Computed values

| compound | symmetry | case | theory | remark | result |
|---|---|---|---|---|---|
| orthorhombic ordered In0.4Al0.6P0.6As0.4 | Imm2 | - | MACE-MPA-0 (machine-learned potential) | - | formation energy -0.42 eV atom⁻¹ |
| orthorhombic Zr3IrN | Cmcm | neutral missing Zr atom (15-fold site), supercell size: 30 atoms, reference: pure elements | PET-MAD-S 1.6 (machine-learned potential) | - | E_f 3.75 eV |
| monoclinic HfFe6Zn6 | C2/m | neutral missing Zn atom (site 3 of 3), supercell size: 26 atoms, reference: pure elements | r²SCAN | - | E_f 1.54 eV |
| triclinic Ga6P2AsSb3 | P1 | neutral native Ga interstitial, supercell size: 24 atoms, reference: pure elements | r2SCAN-L | doubtful: it includes the strain energy of another functional's geometry | E_f 1.98 eV |
| tetragonal MgCr5Se8 | I-4m2 | S substituting for Se (next to 4 Cr), 1 in every 16 substituted | GGA-PBEsol | - | DOS near EF (about ±0.4 eV) 0.310 states/eV per atom; near-EF spin polarization 97.89 %; net spin magnetisation per cell 32 Bohr magnetons; largest atomic spin magnetic moment 3.512 Bohr magnetons |
| (100)-oriented tetragonal SrCu4Ga4 surface | I4/m | 8.3-Å-thick slab | BEEF-vdW | doubtful: it includes the strain energy of another functional's geometry | E_surf 0.76 J/m^2 |
| orthorhombic Sc4B7C | Cmmm | closely spaced impurity pair | HISS | - | DOS near EF (about ±0.4 eV) 0.196 states/eV per atom |
| (11-20)-oriented rhombohedral ordered Cd0.25Hg0.75Te surface | R3m | 4.6-Å-thick slab | HISS | - | calculated bandgap 2.34 eV |